Simulation summary

According to WC, In2AlGaS4 [C2] (remark: doubtful: it includes the strain energy of another functional's geometry) has an InAlS2–InGaS2 mixing energy (P-1 endmembers as reference) of 1.753 meV per atom.